[r²SCAN and HSE06] Bi₂ClEuO₄ (P4/mmm): maximum polar LO phonon wavenumber = 537 1/cm
[r²SCAN+U] Ni₂O₅Sr₃ (Immm): maximum polar LO phonon wavenumber = 670 1/cm
[r2SCAN] GeHfO₅Sr (C2/c): maximum polar LO phonon wavenumber = 821 1/cm
[r2SCAN] CCa₄N₄ (Pnma): maximum polar LO phonon wavenumber = 2087 1/cm
[r2SCAN] AuCsF₄ (Immm): maximum polar LO phonon wavenumber = 627 1/cm
[r2SCAN] delafossite CuO₂Y (R3̄m): maximum polar LO phonon wavenumber = 725 1/cm
[r²SCAN and r²SCAN+rVV10] MgCdGe2As4 (I-4): maximum polar LO phonon wavenumber = 314 1/cm
[r²SCAN+U and HSE06] La3MoO6 (R-3): maximum polar LO phonon wavenumber = 586 1/cm
[r2SCAN] AsO₅P (P2₁2₁2₁): maximum polar LO phonon wavenumber = 1181 1/cm
[r²SCAN and r²SCAN+rVV10] AgBO2 (C2/c): maximum polar LO phonon wavenumber = 1157 1/cm
[r2SCAN] Sr5NbN5 (Pbcm): maximum polar LO phonon wavenumber = 775 1/cm
[r2SCAN] Ba₂O₆SrU (R3̄) (remark: has imaginary modes): maximum polar LO phonon wavenumber = 644 1/cm
[r²SCAN and r²SCAN+rVV10] Cs2LiVS4 (Fddd): maximum polar LO phonon wavenumber = 519 1/cm
[r²SCAN and r²SCAN+rVV10] Rb2P3 (Fmmm): maximum polar LO phonon wavenumber = 510 1/cm
[r²SCAN and r²SCAN+rVV10] TeSe4 (Cc): maximum polar LO phonon wavenumber = 281 1/cm
[r²SCAN and HSE06] O₇RuY₃ (C222₁): maximum polar LO phonon wavenumber = 779 1/cm
[r2SCAN] Ag3PO4 (R3c): maximum polar LO phonon wavenumber = 1030 1/cm
[r²SCAN and r²SCAN+rVV10] MgMoO₄ (C2/c): maximum polar LO phonon wavenumber = 970 1/cm
[r²SCAN+U and HSE06] Nb₄O₁₂V (P1): maximum polar LO phonon wavenumber = 976 1/cm
[r2SCAN] B₂Ba₃O₆ (R3̄c): maximum polar LO phonon wavenumber = 1292 1/cm
[r2SCAN] CdClO₁₅Rb₄V₅ (P4): maximum polar LO phonon wavenumber = 1052 1/cm
[r2SCAN] Li4GeO4 (Cmcm): maximum polar LO phonon wavenumber = 843 1/cm
[r2SCAN] Ca₂O₁₂Si₄Zr (P2₁/m): maximum polar LO phonon wavenumber = 1199 1/cm
[r2SCAN] MgScGaO4 (Imma): maximum polar LO phonon wavenumber = 742 1/cm
[r2SCAN] La₂S₆ScY (P2₁/c): maximum polar LO phonon wavenumber = 372 1/cm
[r²SCAN and r²SCAN+rVV10] ordered Mg₀.₂₅Cd₀.₇₅Se (P4̄3m): maximum polar LO phonon wavenumber = 299 1/cm
[r2SCAN] NdS2 (P21/c): maximum polar LO phonon wavenumber = 306 1/cm
[r²SCAN and HSE06] hexagonal Gd₂O₂S (P3̄m1): maximum polar LO phonon wavenumber = 550 1/cm
[r²SCAN and r²SCAN+rVV10] Cs₂Se₃Zr (Cmcm): maximum polar LO phonon wavenumber = 308 1/cm
[r²SCAN+U and HSE06] CoFeMg₁₄O₁₆ (P4/mmm): maximum polar LO phonon wavenumber = 704 1/cm
[r²SCAN+rVV10 and HSE06] C₄F₆O₄Ru (P1̄): maximum polar LO phonon wavenumber = 1668 1/cm
[r2SCAN] fresnoite (Ba₂O₈Si₂Ti): maximum polar LO phonon wavenumber = 1093 1/cm